Calculated properties

Q: What does r2SCAN give for Ba2Nb2O7 [C2/m]?
A: The ion-clamped dielectric constant is 3.10, the vibrational part of the static dielectric constant is 4.88, the n is 1.76, the birefringence is 0.028, the sub-bandgap reflectance is 0.076 and the optical polarizability is 22.1 Å³ per formula unit.